Simulation summary

H interstitial in amorphous In-Ga-Mg-O (In:Ga:Mg = 1:1:1) was studied in DFT-HSE06 (remark: a learned potential made the glass; not checked against measurements; in r2SCAN it would probably ionise first at some sites), where its spread (1σ) over sites in the smallest single-hop diffusion barrier of H among the cations, charge state -1 equals 0.31 eV.
Within DFT-HSE06, O interstitial in amorphous In-Ga-Zn-O (In:Ga:Zn = 4:1:1) (remark: a learned potential made the glass; not checked against measurements; it may sooner change its charge at most sites; a lower hop is often missed) is found to have a standard deviation over sites of the lowest single-hop barrier (charge -2, the spare oxide ion moves on) of 0.40 eV and a standard deviation over sites of the lowest single-hop barrier (charge 0, the O-O bond passes to another pair of O) of 0.17 eV.
Within DD-PBE0, amorphous indium zinc oxide (In:Zn = 1:5 in atomic ratio) with interstitial fluorine (remark: a learned potential made the glass; not checked against measurements; a lower hop is often missed; one hop doesn't show how mobile it is) is found to have a σ_site of the lowest single-jump barrier for F migration, charge -1 of 0.43 eV.
Within HISS, interstitial F in amorphous In-Ga-Zn oxide (In:Ga:Zn = 2:3:1) (remark: a learned potential made the glass; not checked against measurements; a lower hop is often missed; one hop doesn't show how mobile it is) is found to have a σ_site of the lowest single-jump barrier for F migration, charge -1 of 0.42 eV.